DFT results

| Formula | System | Method | Remark | Thermochemical threshold energy at 0 K [eV] |
|---|---|---|---|---|
| gas-phase dissociative ionization e⁻ + SiMe2(NCO) → SiMe(NCO)⁺ + CH3 + 2 e⁻ | - | ωB97M-V//ωB97X-D3(BJ) | not checked against measurements | 10.60 |
| gas-phase dissociative electron attachment e⁻ + LaMeCl2 → LaCl2 + CH3⁻ | - | r2SCAN-D4//ωB97X-D3(BJ) | not checked against measurements | 2.69 |
| gas-phase dissociative ionization e⁻ + AsCl2(NHMe) → AsCl2 + NHMe⁺ (rearranged) + 2 e⁻ | - | CCSD(T)//ωB97X-D3(BJ) | not checked against measurements | 8.79 |
| the gas-phase ion-pair formation e⁻ + LaH2(OH) → LaH(OH)⁺ + H⁻ + e⁻ | - | CCSD(T)//ωB97X-D3(BJ) | not checked against measurements | 7.37 |
| gas-phase dissociative electron attachment e⁻ + Zn(OH)(dmap) → Zn(dmap) + OH⁻ | dmap: 1-dimethylamino-2-propoxo | ωB97M-V//ωB97X-D3(BJ) | not checked against measurements | 2.63 |
| dissociative electron ionisation of an isolated FeCl(CO)2 molecule into Fe(CO)2⁺, atomic chlorine and 2 outgoing electrons | - | B2GP-PLYP-D3(BJ)//ωB97X-D3(BJ) | not checked against measurements; a ground state's spin is unsure; spin-contaminated | 10.27 |
| gas-phase dissociative electron attachment e⁻ + HfCp(OMe)2 → HfCp(OMe)⁻ + OCH3 | - | PBE0-D3(BJ)//ωB97X-D3(BJ) | not checked against measurements | 4.63 |
| the gas-phase dissociative ionization e⁻ + GeF2Cl2 → GeF2Cl⁺ + Cl + 2 e⁻ | - | CCSD(T)//ωB97X-D3(BJ) | not checked against measurements | 13.34 |
| gas-phase dissociative ionization e⁻ + 2-C4F6 → CF3CCCF2⁺ + F + 2 e⁻ | parent molecule: hexafluoro-2-butyne | r2SCAN-D4//ωB97X-D3(BJ) | - | 13.31 |
| ionizing collision of an electron with a free CrOCl molecule producing CrO + Cl⁺ + 2e | - | r2SCAN-D4//ωB97X-D3(BJ) | not checked against measurements | 17.42 |
| gas-phase dissociative ionization e⁻ + GeMe(OMe) → Ge(OMe)⁺ + CH3 + 2 e⁻ | - | CCSD(T)//ωB97X-D3(BJ) | not checked against measurements | 9.27 |
| gas-phase ion-pair formation e⁻ + Zr(NH2)(NMe2)2 → Zr(NMe2)2⁺ + NH2⁻ + e⁻ | - | r2SCAN-D4//ωB97X-D3(BJ) | not checked against measurements | 9.20 |